Calculated properties

Crystal	System	Functional	Remark	Result
Al-doped SiGe (F-43m, 6.25% of Ge sites substituted, 1.5×10²¹ cm⁻³)	ordered alloy phase, periodic dopants in the neutral charge state, undoped r2SCAN lattice vectors, spin-orbit effects omitted	DFT-r2SCAN	not checked against measurements	E_VBM − E_F of the pure host at equal hole concentration with a homogeneous compensating background charge 0.448 eV
Si (Fd-3m) doped with 1.56 at.% substitutional In (7.7×10²⁰ cm⁻³)	neutral dopants in a periodic supercell, undoped r2SCAN lattice parameters, without SOC	TASK on r2SCAN geometries	not checked against measurements	penetration of the Fermi level into the valence band 0.260 eV; conduction band minimum relative to the Fermi level 1.129 eV